Compound & Symmetry & Case & Method & Nearest-neighbor B-O distance (charge state +2) [angstrom] & B dopant offset from the lattice site at q = +2 [angstrom] & Nearest-neighbor B-O distance (charge state +1) [angstrom] & B dopant offset from the lattice site at q = +1 [angstrom] & Nearest-neighbor B-O distance (charge state 0) [angstrom] & B dopant offset from the lattice site at q = 0 [angstrom] \\
\hline
ZrSiO4 & I41/amd & B on Si's site & DD-RSH-CAM & 1.32 & 0.54 & 1.37 & 0.38 & 1.44 & 0.21 \\